compound & symmetry & system & functional & remark & result \\
\hline
ordered Ta₁.₇₅Nb₀.₂₅N & P3m1 & neutral tantalum monovacancy (site 5 of 7), 48-atom host supercell & PBEsol & - & density of states within about 0.4 eV of the Fermi level 0.410 states/eV per atom \\
CdSn5Te6 & C2/m & Sb substituting for Sn (site 1 of 3), 1 in 15 & r2SCAN+SOC & doubtful: it includes the strain energy of another functional's geometry & substitution energy 0.70 eV \\
FeCoPt₄Ni₄ & P4mm & (1 1 0) facet, 5.6 Å thick & HISS & doubtful: the cells may be in different spin or electronic states, so their differences needn't come from the stated change & density of states within about 0.2 eV of the Fermi level 0.283 states/eV per atom; spin polarisation near the Fermi level -34.55 %; largest spin moment on one atom 3.467 μB \\
MgHN & Ama2 & phosphorus substitutional on nitrogen, substitution level 1/16 & PBEsol & - & theoretical widest gap near the Fermi level 2.236 eV; theoretical gap between filled and empty levels 2.236 eV \\